the gas-phase dissociation AsO2F⁻ → AsOF + O⁻
functional: ωB97M-V//ωB97X-D3(BJ)
remark: not checked against measurements
dissociation energy at 0 K: 4.00 eV

β-silicon nitride, nitrogen self-interstitial, total magnetic moment 1 μB for q = 0 and 0 μB for q = -1, metastable configuration at q = -1
functional: DD-r2SCAN
remark: such barriers missed their lab check, and real ones can be far lower
classical barrier to electron trapping by the defect in charge state 0, from configuration-coordinate curves: 1.84 eV
Marcus activation energy for electron capture by the defect in charge state 0: 1.48 eV
ΔEb for hole capture, q = -1 (classical, from potential energy curves along the configuration coordinate): 1.50 eV
hole capture barrier from Marcus theory (initial charge state -1): 1.42 eV

TiSi2 (titanium disilicide) [Fddd, #70], free-standing 0.87 nm thick (111) film, a < b < c, 14 atomic layers thick, both surfaces Si-terminated, cut 0.28 Å above the next Si plane, T = 300 K, transport along [1-10]
functional: RPBE on rescaled r2SCAN geometries
remark: not checked against measurements; partly reconstructed from the ideal cut
conductance per unit width in the ballistic limit (Fermi energy shifted by -0.2 eV): 5.55 G₀/nm
conductance per unit width in the ballistic limit (Fermi energy shifted by -0.1 eV): 4.99 G₀/nm
conductance per unit width in the ballistic limit (Fermi energy shifted by +0.1 eV): 4.52 G₀/nm
conductance per unit width in the ballistic limit (Fermi energy shifted by +0.2 eV): 3.77 G₀/nm

coherently strained Rh on Hf(0001)
functional: DFT (PBEsol)
remark: the same calculation in r2SCAN+rVV10 missed its lab check on wetting
ΔE per atom for adding monolayer 1 from unstrained bulk metal (< 0 for wetting): -0.75 eV
energy change per atom on transferring metal from its unstrained bulk to monolayer 2: 1.50 eV
energy change per atom on transferring metal from its unstrained bulk to monolayer 3: 0.46 eV
change in surface energy on adding the first monolayer, relative to the bulk metal: -1.38 J/m2
adsorption energy per atom of the first monolayer, free-atom reference (positive = exothermic): 7.42 eV
first-monolayer subsurface energy relative to the surface overlayer, per atom (negative if burial is favoured): -0.13 eV

ScPtGe [Pnma, #62], r2SCAN-optimized geometry with lattice parameters b < a < c
functional: r2SCAN+SOC + Boltzmann transport with a constant mean free path
remark: the same calculation in r2SCAN missed its lab check; so anisotropic that a polycrystal's value can lie far from the mean
ordinary low-field Hall coefficient RH for B ∥ a at 295 K (negative for electrons): 3.19 ×10⁻¹⁰ m³/C
ordinary RH at 295 K (H ∥ b, low-field limit, negative if electron-like): 2.78 ×10⁻¹⁰ m³/C
normal Hall coefficient at 295 K in a weak magnetic field parallel to c (negative for n-type conduction): 1.50 ×10⁻¹⁰ m³/C
ordinary Hall coefficient R0 in the weak-field limit at 295 K, averaged over directions (negative for electron-like carriers): 2.49 ×10⁻¹⁰ m³/C

InSb (indium(III) antimonide) [F-43m, #216], Ge on In's site at the intrinsic stacking fault on (111), in the q = +1 charge state
functional: PBEsol on rescaled r2SCAN geometries (VASP)
remark: not checked against measurements; uncertain by about 0.005 eV from the potential step across the fault
dopant segregation energy at the site closest to the fault plane, taken from the side of the polar fault with the lower dopant energy, negative values meaning segregation is favored: 0.011 eV
dopant segregation energy at the most favorable site near the fault, taken from the side of the polar fault with the lower dopant energy, negative values meaning segregation is favored: 0.008 eV

clean (0001) surface of ruthenium, reaction [C2H5O]* + Ru(dmbd)(CO)3 → [C2H5O]Ru(dmbd)(CO)2* + CO (Ru(dmbd)(CO)3 = tricarbonyl(2,3-dimethylbutadiene)ruthenium) at a full inhibitor layer of ethanol (bound by EtOH → C2H5O* + ½ H2; 5.7 per nm²), less one molecule per cell,, cell footprint 1.57 nm², gas pressure set to 10 Pa
functional: transition-state theory on rev-vdW-DF2//r2SCAN+rVV10
remark: not checked against measurements; with estimated vibrations
Arrhenius activation energy for desorption of the gaseous product at 250 °C: 1.12 eV
decadic logarithm of the rate constant for release of the gaseous product from the surface in s⁻¹ at 250 °C: 4.2

low quartz (silicon dioxide), pair made of a hydrogen interstitial defect and a hydrogen interstitial defect, charge -1, spin 1/2, about C2 symmetry, nucleus: O with 2 Si at 1.60 to 1.63 Å, 2.78 Å from the atom with the most spin, mean of 2 alike
functional: hybrid DFT (HSE06)
remark: this charge is never the stable one
¹⁷O HFC principal value Aii (lowest in magnitude): -0.72 MHz
intermediate-magnitude principal value of the ¹⁷O hyperfine tensor: -0.82 MHz
¹⁷O A-tensor eigenvalue of largest magnitude: -4.53 MHz
core-polarisation term of the isotropic ¹⁷O HFCC: 0.82 MHz

e + RhClBr2 → Cl + RhBr2+ + 2e (dissociative ionization, gas phase)
functional: ωB97M-V//ωB97X-D3(BJ)
remark: not checked against measurements; a ground state's spin is unsure
thermodynamic threshold (T = 0 K): 11.78 eV

one carbon atom on suspended monolayer 1H-WS2 with a single top-side sulfur vacancy
functional: HSE06-D3(BJ) on r2SCAN+rVV10 geometries
remark: r2SCAN+rVV10 missed the one such barrier measured; bonds of the sheet break open; only between two bound sites, not for getting free; partly strain, at r2SCAN+rVV10's lattice constant
barrier to pass through the sheet from where it lands (from above): 5.29 eV
barrier to pass through the sheet from where it lands (from below): 0.95 eV

m-hafnium dioxide, ruthenium interstitial defect, charge +2, spin 1, about Ci symmetry, nucleus: Ru with 4 O at 2.00 Å and 2 Hf at 2.56 to 2.57 Å, part of the defect and with the most spin
functional: hybrid DFT (HSE06)
remark: transition-metal guests' couplings missed their lab check; the ground state is unsure; the orbital term is left out, and may be large
principal ¹⁰¹Ru hyperfine coupling constant of smallest magnitude: -6.99 MHz
A(¹⁰¹Ru) principal component of intermediate magnitude: -41.6 MHz
¹⁰¹Ru A-tensor eigenvalue with the largest absolute value: -72.6 MHz
core-polarization part of the isotropic ¹⁰¹Ru hyperfine coupling: 19.6 MHz

a-In–Ga–Zn–O with cation ratio In:Ga:Zn = 3:1:1, 42 In atoms, undefected host, quenched structure no. 4
functional: DFT (r2SCAN)
remark: not checked against measurements; a learned potential made the glass
initial-state σ(ΔEB) of In 1s across atoms: 0.25 eV
lowest In 1s binding energy relative to the mean over In atoms (initial state): -0.44 eV
highest In 1s binding energy shift from the atoms' average in the initial-state approximation: 0.43 eV

a-In–Ga–Zn–O with cation ratio In:Ga:Zn = 4:2:3, O atom (bonded to 2 In and 1 Ga; 3.09 Å from the defect) at an O vacancy holding one H (charge -1; as H on metal; the missing O was bonded to 2 In and 1 Ga; nearest metals In at 1.9 Å, In at 2.1 Å, Ga at 2.9 Å, In at 3.1 Å and Ga at 3.2 Å)
functional: DFT (r2SCAN)
remark: such values missed their lab check; a learned potential made the glass; it may ionize in a larger cell; metals trap two of the electrons, and in HSE06 such forms are almost never as stable as charge +1; includes a lasting rearrangement of the glass
oxygen-17 quadrupolar coupling C_Q: 5.23 MHz
asymmetry parameter of the nuclear quadrupole interaction: 0.14

dissociation of adsorbed CH3NCH2 into adsorbed CH3NCH and H on the Co/Si-terminated CoSi(100) surface
functional: rev-vdW-DF2
stretched C-H bond length in the TS geometry (bond breaking): 1.64 Å
ν‡ (magnitude of the imaginary frequency, fixed slab): 563 1/cm
transition-state net Bader charge of the adsorbate: -0.66 e
ΔE_ZPE‡ for the forward reaction: -0.15 eV

a-In–Ga–Zn–O with cation ratio In:Ga:Zn = 1:4:1, 12 non-hydroxyl O atoms (those within 4 Å of the defect) at interstitial H (charge -1; as a hydroxyl; nearest metals Ga at 2.4 Å, Ga at 2.5 Å, Ga at 2.9 Å, In at 3.1 Å and Ga at 3.3 Å)
functional: DFT (r2SCAN)
remark: not checked against measurements; a learned potential made the glass; metals trap two of the electrons, and in HSE06 such forms are almost never as stable as charge +1; without the cell's charged background, about 0.2 eV higher per unit of positive charge
mean initial-state ΔEB(O 1s) relative to the same atoms with no defect: -0.06 eV

one H atom filling a monovacancy 2.1 Å beneath the Cu(111) surface, H sits at the side of the vacancy, whose formation is included
functional: rev-vdW-DF2
remark: metastable, as the impurity lies lower away from the site
height h of H above the top atoms of the bare surface: -3.04 Å
H displacement from the ideal lattice site: 1.70 Å
closest hydrogen–copper contact distance: 1.81 Å
Bader charge on H: -0.21 e
max. host atom displacement: 0.06 Å

shorted capacitor of (0001)-oriented wurtzite-type AlN with (001)-oriented, VO2-terminated SrVO3 electrodes, ferroelectric thickness 8 cation layers, mismatch strain applied to the cubic perovskite SrVO3, abrupt junctions, one domain
functional: r2SCAN+rVV10
remark: not checked against measurements
min. principal electrode strain for lattice matching to the film (tensile > 0): -0.6 %
higher principal misfit strain in the electrode fitted to the film (+ tensile, − compressive): 3.3 %

lone Ag ad-atom directly on GaN(10-10), with no layer in between
functional: transition-state theory on rev-vdW-DF2 with r2SCAN+rVV10's prefactor
remark: the same calculation in r2SCAN+rVV10 missed its lab check on barriers
single-path hopping rate in the most favorable direction at 25 °C: 1.8e+07 s⁻¹
single-path hopping rate in the most favorable direction at 100 °C: 1.9e+08 s⁻¹
single-path hopping rate in the most favorable direction at 250 °C: 2.8e+09 s⁻¹
single-path hopping rate in the most favorable direction at 400 °C: 1.3e+10 s⁻¹

the bcc Mo(110) / 3.6 B atoms per nm² / bcc Mo(110) junction, listed from the bottom up, close-packed rows parallel
functional: DFT (PBEsol)
remark: the same calculation in r2SCAN missed its lab check; an idealized interface
work of separation at the weakest cut: 5.79 J/m2

Si(001) with an overlayer of SiO2 (model 3), O atom (bonded to 2 Si at 1.63 to 1.65 Å with an angle of 132°; 3.3 Å from the defect's centre; 1.7 Å into the amorphous SiO2 from the interface) at an O vacancy (charge 0; 0.4 Å into the Si from the interface) in a stack
functional: r2SCAN ΔSCF on HSE06 geometries
remark: atoms' shifts narrowly missed their lab check; one small model of the interface
O 1s BE shift vs. the same atom without the defect: 0.03 eV

elementary step BNB* + * → BN* + B* on Ir(211)
functional: RPBE//rev-vdW-DF2
activation barrier relative to the adsorbed reactant: 1.19 eV

a-In–Ga–Zn–O with cation ratio In:Ga:Zn = 2:1:1, hydroxyl's H at interstitial H (charge -1; with two electrons trapped on metals)
functional: LAK on r2SCAN geometries
remark: such values missed their lab check, which had only other elements; a learned potential made the glass; most sites may ionize in a larger cell; some sites aren't minima in HSE06; most sites include a lasting rearrangement of the glass; most sites are probably less stable than at charge +1
unsigned quadrupolar coupling C_Q of the ²H nucleus, average of 27 sites: 0.233 MHz
magnitude of the ²H NQCC C_Q, lowest of 27 sites: 0.088 MHz
unsigned quadrupolar coupling C_Q of the ²H nucleus, greatest value among 27 sites: 0.301 MHz
1σ spread in the magnitude of C_Q(²H) across 27 sites: 0.055 MHz
arithmetic mean of the ²H C_Q magnitudes at the 5 sites where the O carrying the H is bound to 2 In and 1 Zn: 0.254 MHz
size of the quadrupole coupling C_Q of ²H (mean over the 6 sites where its O is bonded to 3 In): 0.231 MHz

Ni2Al3 [P-3m1, #164], substitutional chlorine impurity at the aluminum site, crystallographic position 2d, occupied by Al in the ideal crystal
functional: RPBE
remark: not checked against measurements
ΔEf relative to the most stable Cl site (Ni-rich limit set by E_f = 0 for a native defect): 0.29 eV
ΔEf relative to the most stable Cl site (Al-rich limit set by E_f = 0 for a native defect): 1.78 eV
formation energy relative to the most stable Cl site, at the midpoint of the chemical potential range: 1.04 eV

hydroxylated α-Al2O3 (0001) facet with bridge-bonded OH at a surface concentration of 15.3/nm², surface O atom (bonded to 2 Al, and to Ir of the adsorbate; accepting an H bond from O; 0.1 Å below the adsorbate-free surface's top heavy atom) beside the adsorbed product of the step O-H* + Ir(acac)3 → O-Ir(acac)2* + Hacac, coverage 0.73 × 10¹⁴ cm⁻²
functional: r2SCAN+rVV10
remark: the product may have lower forms
smallest bond length d(O–Al): 1.80 Å
longest O-Al bond distance: 1.92 Å
O(surface)-Ir(adsorbate) bond distance: 2.03 Å
length of the hydrogen bond accepted from oxygen, measured between H and the acceptor: 2.02 Å